DFT results

Compound; Symmetry; Case; Theory; Remark; Result
Pt4PdAu; P4/mmm, tetragonal; neutral Au vacancy defect, 24 atoms/cell; r²SCAN; -; D(E) averaged from about 0.4 eV below to about 0.4 eV above EF 1.336 states/eV per atom
La2CuZn4Al3; P-4m2, tetragonal; neutral Al-on-La antisite defect, 30 atoms/cell; HSE; -; D(E) averaged from about 0.4 eV below to about 0.4 eV above EF 0.344 states/eV per atom
CaHf4S8; R-3m, rhombohedral; neutral S vacancy defect (3-fold site), 26 atoms/cell; HISS; -; D(E) averaged from about 0.4 eV below to about 0.4 eV above EF 0.314 states/eV per atom
FeCo4Ga3; P4/mmm, tetragonal; -; r2SCAN+rVV10; -; "D(E) averaged from about 0.4 eV below to about 0.4 eV above EF 0.386 states/eV per atom; maximum local spin moment 3.055 μ_B"
Ti4MoCo3; P4/mmm, tetragonal; -; r2SCAN+rVV10; -; D(E) averaged from about 0.4 eV below to about 0.4 eV above EF 0.945 states/eV per atom
Y12Pb2As7Sb7; P-1; close pair; GGA-PBEsol; -; "D(E) averaged from about 0.4 eV below to about 0.4 eV above EF 0.302 states/eV per atom; energy change ΔE on forming the pair from isolated defects -0.132 eV"
AuSnSb; F-43m, cubic; substitutional Ge on the Sb site, substituted fraction x = 1/8; HSE; -; D(E) averaged from about 0.4 eV below to about 0.4 eV above EF 0.353 states/eV per atom
Ca2RhPt3; R-3m; Au substituting for Pt, 1 in 12; r2SCAN+D3(BJ); -; D(E) averaged from about 0.4 eV below to about 0.4 eV above EF 0.506 states/eV per atom
Zr2Mo3Si4; P2_1/c, monoclinic; -; HSE; -; D(E) averaged from about 0.4 eV below to about 0.4 eV above EF 0.458 states/eV per atom
Sr2Au3Ga4Bi; C222, orthorhombic; substitutional Cd on the Au site (5-fold site), substituted fraction x = 1/9; r2SCAN+SOC; -; D(E) averaged from about 0.4 eV below to about 0.4 eV above EF 0.353 states/eV per atom
BaMg6Zn4; P-6m2, hexagonal; neutral Zn vacancy defect (9-fold site), 33 atoms/cell; GGA-PBEsol; -; D(E) averaged from about 0.4 eV below to about 0.4 eV above EF 0.442 states/eV per atom
Ca3ZnAl3Sn2; P31m, trigonal; neutral Zn self-interstitial, 27 atoms/cell; HSE; -; D(E) averaged from about 0.4 eV below to about 0.4 eV above EF 0.289 states/eV per atom
YRhSb; F-43m, cubic; substitutional La on the Y site, substituted fraction x = 1/8; rMS-RPBEl; -; D(E) averaged from about 0.4 eV below to about 0.4 eV above EF 0.903 states/eV per atom
Hf3ZrCo2; Pmc21; Au substituting for Co (next to 5 Hf and 2 Zr), 1 in 8; DFT-LDA; -; D(E) averaged from about 0.4 eV below to about 0.4 eV above EF 0.794 states/eV per atom
Co6Ni3Cu; Amm2, orthorhombic; neutral Ni vacancy defect (next to 8 Co, 2 Cu and 2 Ni), 30 atoms/cell; vdW-DF-C09; -; "D(E) averaged from about 0.4 eV below to about 0.4 eV above EF 1.102 states/eV per atom; spin polarization near EF -67.53 %; total spin magnetic moment of the cell 34.79 μ_B; maximum local spin moment 1.660 μ_B"
MgCdPt3Si; R3m, rhombohedral; -; N12; doubtful: the average over energy may be far from the value at the Fermi level itself, and can even change the other way; D(E) averaged from about 0.4 eV below to about 0.4 eV above EF 0.266 states/eV per atom
bcc Ta; -; Y substitutional, 6.25% Y doping; MS-PBEl; -; D(E) averaged from about 0.4 eV below to about 0.4 eV above EF 1.334 states/eV per atom
Ti2O3; Immm; Zr substituting for Ti, 12.5% Zr; r²SCAN; -; D(E) averaged from about 0.4 eV below to about 0.4 eV above EF 0.478 states/eV per atom
Ti2PdSiGe; Pmc21; -; BEEF-vdW; -; "D(E) averaged from about 0.4 eV below to about 0.4 eV above EF 0.681 states/eV per atom; energy of mixing ΔE_mix (reference states: Ti2PdSi2 and Ti2PdGe2, both in space group P4/mbm) 4.126 meV per atom"
Y2Pt3CuGe4; P-4m2, tetragonal; neutral Cu-on-Y antisite defect, 30 atoms/cell; HISS; -; D(E) averaged from about 0.4 eV below to about 0.4 eV above EF 0.323 states/eV per atom
YPdGa2; Cmcm; Sn substituting for Ga, 1 in 16; DFT-LDA; -; D(E) averaged from about 0.4 eV below to about 0.4 eV above EF 0.401 states/eV per atom
WMo2VS8; P3m1, trigonal; -; r2SCAN+D3(BJ); -; "D(E) averaged from about 0.4 eV below to about 0.4 eV above EF 0.103 states/eV per atom; spin polarization near EF -49.52 %; maximum local spin moment 0.947 μ_B"
Cs4O5At; I4, tetragonal; substitutional F on the O site (site 2 of 2), substituted fraction x = 1/15; GGA-PBEsol; -; D(E) averaged from about 0.4 eV below to about 0.4 eV above EF 0.220 states/eV per atom
CuAl2-type Ta2Ni; -; substitutional Bi on the Ta site, substituted fraction x = 1/16; r2SCAN+SOC; -; D(E) averaged from about 0.4 eV below to about 0.4 eV above EF 0.809 states/eV per atom
IrAlO4; Cmmm; -; HSE; -; D(E) averaged from about 0.4 eV below to about 0.4 eV above EF 0.281 states/eV per atom
CaMg2Au2; P4/mmm, tetragonal; neutral Ca vacancy defect, 30 atoms/cell; r2SCAN+SOC; -; D(E) averaged from about 0.4 eV below to about 0.4 eV above EF 0.405 states/eV per atom
SrLa2Al2Ge4; Cm, monoclinic; -; EV93; -; D(E) averaged from about 0.4 eV below to about 0.4 eV above EF 0.476 states/eV per atom
Pt8Au; I4/mmm, tetragonal; neutral N interstitial defect, 27 atoms/cell; r²SCAN; -; D(E) averaged from about 0.4 eV below to about 0.4 eV above EF 1.202 states/eV per atom
V2CuGa; P21/m; -; vdW-DF2; -; D(E) averaged from about 0.4 eV below to about 0.4 eV above EF 0.808 states/eV per atom
L12 TiPd3; Pm-3m, cubic; -; N12; -; D(E) averaged from about 0.4 eV below to about 0.4 eV above EF 0.945 states/eV per atom
Ta3W12Mo; C2/m, monoclinic; -; GGA-PBEsol; -; D(E) averaged from about 0.4 eV below to about 0.4 eV above EF 0.410 states/eV per atom
L21 MnCo2Ge; -; substitutional Pt on the Ge site, substituted fraction x = 1/8; vdW-DF; -; "D(E) averaged from about 0.4 eV below to about 0.4 eV above EF 0.547 states/eV per atom; maximum local spin moment 2.993 μ_B"